- ZnV4O11 [C2/m]: r2SCAN mean atomic volume 13 Å³ per atom